Calculated properties

Within r2SCAN, tetragonal CdPb3TeSe3 in P4mm, tetragonal is found to have a cell volume per atom of 29.5 Å3/atom.
orthorhombic ZnMgTe2 in Pnma, orthorhombic was studied in HSE06, where its calculated minimum vertical band gap equals 2.657 eV.
Within LDA, the (110) surface of YScAg4 in P4/mmm (10.1 Å film) is found to have a vacuum work function of 4.04 eV.
Substitutional Bi on the Ge site in tetragonal NiZrGe in P4/nmm, tetragonal (substitution level 1/8) was studied in HISS, where its near-Fermi-level density of states (DOS, window half-width ≈ 0.4 eV) equals 0.283 states/eV per atom.
Within MS1, Lu substituting for Zr (7-fold site) in Zr5Te4 in I4/m (1 in 15) is found to have a near-Fermi-level density of states (DOS, window half-width ≈ 0.4 eV) of 0.661 states/eV per atom.
Within HSE06+D3(BJ), a neutral H interstitial defect in monoclinic VRbOBr4 in C2, monoclinic (cell size N_atoms = 28) (remark: doubtful: differences from other cells or methods may come from unequal k-meshes, smearings or other settings) is found to have a largest local magnetic moment (spin contribution) of 0.855 Bohr magnetons.
Within PBEsol, a neutral Mg vacancy in orthorhombic CuMgO2 in Cmme, orthorhombic (cell size N_atoms = 32) is found to have a near-Fermi-level density of states (DOS, window half-width ≈ 0.4 eV) of 0.249 states/eV per atom.
Within r2SCAN, orthorhombic PdRb2Se2 (100) in Immm, orthorhombic (film thickness 3.8 Å) is found to have a vacuum work function of 3.47 eV.
Within HSE06, a neutral Rh-on-Zn antisite in Ca2Rh3Zn in R-3m (24-atom cell, from the pure elements) (remark: doubtful: it includes the strain energy of another functional's geometry) is found to have an E_f of 0.14 eV.
K2AsOF5 in I4mm was studied in HSE06, where its ΔHf equals -2.43 eV per atom.
tetragonal Ga4V2Ca (101) in I4/mmm, tetragonal (film thickness 8.1 Å) was studied in HISS, where its vacuum work function equals 4.69 eV.
Within HSEsol+SOC, trigonal IrMgRbCl6 in P312, trigonal is found to have a calculated bandgap energy of 3.62 eV.